{"compound": "trigonal Sr₃As₂", "space_group": "P-3m1", "method": "HSE06", "calculated least direct gap [eV]": 1.41, "calculated band gap with spin-orbit coupling [eV]": 1.26}
{"compound": "monoclinic CsGaSe₃", "space_group": "P2₁/c", "method": "r2SCAN+rVV10", "elastic constant (C44) [GPa]": 8.5, "elastic constant (C55) [GPa]": 5.1, "elastic constant (C66) [GPa]": 11.5, "elastic constant (C15) [GPa]": 2.2, "elastic constant (C25) [GPa]": 1.3, "elastic constant (C35) [GPa]": -4.9}